Within r2SCAN+rVV10, monoclinic Ba1 Ge1 Se2 [Cc] is found to have a density of 5.18 g/cm³, a signed distance to the hull of all other phases (positive above) of 131 meV atom⁻¹ and a cohesion energy of 4.20 eV per atom.

Within r2SCANh, LuGa(BO3)2 [R-3] is found to have a calculated bandgap energy of 6.7 eV.

Within Slack's formula on r2SCAN's elastic constants, KAuO2 [Pmmm] is found to have a phonon thermal conductivity at T = 300 K (Slack model) of 2.4 W/m·K.

Experiment gives MgGeP2 (sphalerite, F-43m) a density of 2.92 g/cm³ (298 K, X-ray). chalcopyrite MgGeP2 was studied in r2SCAN+rVV10, where its density equals 3.02 g/cm³, its signed distance to the hull of all other phases (positive above) equals 12 meV atom⁻¹ and its cohesion energy equals 3.64 eV per atom.

A (10-14) slab of rhombohedral Ca2 La2 Li12 Te3 [R-3m] was studied in DFT-r2SCAN, where its surface energy equals 0.5 J/m2.

Within MPB, on r2SCAN+rVV10 with the gap of HSE06, HfSnS3 [Pnma] is found to have a minimum center-to-center spacing of two waveguides at a wavelength of 1310 nm of 1084 nm.

Within DFT-r2SCAN, hexagonal B4 Ru1 W1 [P-6m2] is found to have a 1/α at 30.4 nm (TDDFT) of 25.9 nm, a 1/α at 58.4 nm (TDDFT) of 5.7 nm, a TDDFT reflectance at 30.4 nm of 0.76 % and a TDDFT reflectance at 58.4 nm of 45.3 %.

triclinic Co6 Ni7 O18 Sr1 [P-1] was studied in r2SCAN+U, where its enthalpy of formation equals -1.3 eV per atom.